DFT results

With r2SCAN meta-GGA, we obtain for a (116) slab of Mg3Hf2TiPt6 in I4/mmm a WF of 4.18 eV.
Calculations on a (001) slab of Ni5SiTe2 in I4/mmm (no spin) with r²SCAN+rVV10 yield a WF of 4.25 eV.
With r2SCAN meta-GGA, we obtain for the (20-21) surface of TaCuSi in P-62m a WF of 4.48 eV.
With r2SCAN meta-GGA, we obtain for the (116) surface of Ni3CdZn2Al12 in I41/amd (no spin) a WF of 4.33 eV.
Calculations on a (131) slab of Ti5NbC6 in C2/m with r2SCAN meta-GGA yield a WF of 4.19 eV.
With r2SCAN meta-GGA, we obtain for a (131) slab of YCuGaSi in Cmcm a WF of 4.22 eV.
With r²SCAN+rVV10, we obtain for a (21-32) slab of NbMo2Tc3 in P-3m1 a WF of 4.23 eV.
With r2SCAN meta-GGA, we obtain for a (10-12) slab of TiReC2 in P63/mmc a WF of 4.85 eV.
With GGA-PBEsol, we obtain for a (10-12) slab of Y4AsSe3 in P63/mmc a WF of 3.12 eV.
With r²SCAN+rVV10, we obtain for a (103) slab of La2BiO2 in I4/mmm a WF of 2.91 eV.
Calculations on a (110) slab of CoAl2 in Fm-3m (no spin) with r2SCAN meta-GGA yield a WF of 4.49 eV.
With r2SCAN meta-GGA, we obtain for a (10-1) slab of Zr2Al5Si in P21/m a WF of 4.08 eV.
With r2SCAN meta-GGA, we obtain for a (110) slab of A15 Ta3Sb a WF of 4.26 eV.
With r2SCAN meta-GGA, we obtain for the (011) surface of Ta3Ge in Pnma a WF of 4.14 eV.
With r2SCAN meta-GGA, we obtain for the (001) surface of CoOs2P6 in P-1 (no spin) a WF of 5.25 eV.
Calculations on a (110) slab of Sn5S6 in C2/m with r²SCAN+rVV10 yield a WF of 4.60 eV.
Calculations on a (013) slab of Sm3Bi7 in Immm with r²SCAN+rVV10 yield a WF of 4.07 eV.
Calculations on a (100) slab of ε-Ag3Sn in Pmmn with r2SCAN meta-GGA yield a WF of 4.52 eV.
Calculations on the (110) surface of MnB4 in Immm with r2SCAN meta-GGA yield a WF of 4.94 eV.
With r²SCAN+rVV10, we obtain for the (01-18) surface of Sr4ONH2 in R-3m a WF of 2.67 eV.
With r2SCAN meta-GGA, we obtain for a (110) slab of HfW2N4 in Pnnm a WF of 4.53 eV.
Calculations on a (10-10) slab of Sc3Ru3RhSn in R-3m with r2SCAN meta-GGA yield a WF of 3.98 eV.
Calculations on a (010) slab of ZnCr2N3 in Immm with r2SCAN meta-GGA yield a WF of 4.48 eV.
With r2SCAN meta-GGA, we obtain for the (111) surface of Sm5Ir3 in P4/ncc a WF of 2.76 eV.